First-principles data

formula & symmetry & theory & result \\
\hline
MnLuKS₃ & Cmcm & DFT-r2SCAN & hole effective mass along the b axis 1.9 mₑ; mh* (∥ c) 4.2 mₑ; hole effective mass along the a axis 7.4 mₑ \\
MnGdSbO₆ & P312 & r2SCAN+U & basal-plane hole effective mass 4.9 mₑ; mh* (∥ c) 2.1 mₑ \\
Mo₂MnKO₈ & P1̄ & r2SCAN+U & effective mass of holes in a direction inclined at 2° to [11̄0] 2.0 mₑ; effective mass of holes in a direction inclined at 15° to [011̄] 15 mₑ \\
Ba6Bi2SbN & P21/c & r2SCAN+rVV10 & hole effective mass mh* normal to the (001) plane 0.87 mₑ; hole effective mass along the b axis 1.7 mₑ; hole effective mass along the a axis 2.0 mₑ \\
In₂MgGeO₆ & R3 & DFT-r2SCAN & basal-plane hole effective mass 2.9 mₑ; mh* (∥ c) 3.6 mₑ \\
LaO₂H₂Cl & Pnma & DFT-r2SCAN & mh* (∥ c) 1.8 mₑ; hole effective mass along the b axis 2.1 mₑ; hole effective mass along the a axis 2.3 mₑ \\
Sn₂UF₈ & C2/m & r2SCAN+rVV10 & hole effective mass along the b axis 12 mₑ; hole effective mass along a* 44 mₑ \\
GaCoYbO₄ & R3m & r2SCAN+U & basal-plane hole effective mass 7.2 mₑ \\